{"compound": "W6NbTa", "space_group": "No. 123", "system": "neutral niobium-site vacancy, simulation box of 32 atoms", "method": "HSE06", "density of states within about 0.4 eV of the Fermi level [states/eV per atom]": 0.429}